With DFT (r2SCAN), we obtain for neutral antisite Al on the Co sublattice (Al_Co) in tetragonal RuCoNi2Al4 (P4/mmm, tetragonal) (periodic cell with 32 atoms) a mean outward shift of the defect site's first shell of neighbours of 0.086 Å and a largest shift of a host atom of 0.087 Å.
With PET-OMAD-S (machine-learned potential), we obtain for a neutral In-on-Ga antisite (6-fold site) in Sc3In3Ga2N8 (Cm) (48-atom cell, from the pure elements) a formation energy of 0.55 eV.